Simulation summary

According to HSE06-D3(BJ)//r2SCAN+rVV10, the reaction O-Si(SiCl3)Cl2* + N2H4 → O-Si(SiCl3)Cl(NHNH2)* + HCl (co-reactant's ligand exchange; following O-H* + Si2Cl6 → O-Si(SiCl3)Cl2* + HCl; the grafted Si is bonded to one O of the surface; SiCl3 = trichlorosilyl) on α-cristobalite SiO2(101) with 4.9 single silanols per nm² (1.63 nm² cell) has a computed gap of the thin slab with its surface states (before the step) of 6.80 eV, a highest occupied level of the slab (before the step, relative to vacuum) of -8.32 eV, a lowest unoccupied level of the slab (before the step, relative to vacuum) of -1.52 eV, a computed gap of the thin slab with its surface states (after the step, with any gaseous product gone) of 6.11 eV, a highest occupied level of the slab (after the step, with any gaseous product gone, relative to vacuum) of -7.41 eV and a lowest unoccupied level of the slab (after the step, with any gaseous product gone, relative to vacuum) of -1.30 eV.